Computed values

We ran GGA-PBEsol on TaNiGe (Pnma) and found that its crystallographic density Dx is 12.50 g/cm³, its decomposition energy (negative if stable) is -80 meV/atom and its total density of states (TDOS) at EF is 0.48 per eV per atom.
When the (011) surface of Sc2W3O12 (Pbcn) is calculated with r²SCAN (remark: perhaps lowered by a distortion), the surface energy γ is 0.55 J m⁻².
When the (110) surface of K3VO4 (I-42m) is calculated with r²SCAN, the surface energy γ is 0.33 J m⁻².
We ran r²SCAN+U on CaMo2O4 (Pnma) and found that its bulk modulus B is 167 GPa.
We ran r²SCAN+rVV10 on Ti3InB (Pm-3m) and found that its net magnetization is 0.00 μB per atom.
When Ba16Hf7WO32 (P4/mmm) is calculated with PBE0, the atomic volume is 16.6 Å³/atom.
We ran r²SCAN+U on SrFe2O(PO4)2 (Pnma) and found that its shear modulus G is 39 GPa and its Young's modulus of elasticity is 103 GPa.
When the TbRuGa3(210) surface (Pm-3m) is calculated with r²SCAN, the surface energy γ is 1.56 J m⁻².
We ran PET-MAD, on structures that it relaxed and DFT didn't on the V3AsN(130) surface (Cmcm) (remark: on (130), next to V) and found that its Ea(NH3(g) dissociative adsorption, MLIP//MLIP) is 0.09 eV, its energy barrier for NH3(ads) dissociation from a machine learning force field (MLFF), with structures optimised by the same model is 1.15 eV, its transition-state energy ETS for dissociative adsorption of NH3 (ML force field for both relaxation and energies) is 0.092 eV and its MLIP energy of adjacent coadsorbed NH3 fragments (MLIP-relaxed structures) is -0.59 eV.
We ran GGA-PBEsol on the TaNbW(010) surface (Fmm2) and found that its electron work function is 4.80 eV.
When Sc8Ti9InB36 (R-3m) is calculated with r²SCAN, the crystallographic density Dx is 4.28 g/cm³, the decomposition energy (negative if stable) is 37 meV/atom, the crystal binding energy relative to isolated atoms is 6.47 eV/atom and the total density of states (TDOS) at EF is 0.22 per eV per atom.
We ran r²SCAN+rVV10 on Y2Ni2In (Cmmm) and found that its shear modulus G is 41 GPa and its Young's modulus of elasticity is 106 GPa.
We ran GW (G0W0@r²SCAN) on GeSiO4 (P3121) (start: r²SCAN) and found that its calculated band gap is 8.21 eV.
When interstitial Cl in CaSi2B2O8 (Pnma) is calculated with r²SCAN, against HSE06's band edges, the donor ionization energy is 4.96 eV, the acceptor ionization energy ΔEA from the valence band edge is 2.72 eV and the deepest defect level measured from the nearest band edge is 2.72 eV.
When NiAs-type PdTe is calculated with r²SCAN+rVV10, the shear modulus G is 21 GPa and the Young's modulus of elasticity is 60 GPa.
We ran r²SCAN, against HSE06's band edges on Co on Ge's site in Sn3GeO5 (P21) and found that its donor ionization energy is 2.04 eV, its acceptor ionization energy ΔEA from the valence band edge is 0.28 eV and its deepest defect level measured from the nearest band edge is 0.59 eV.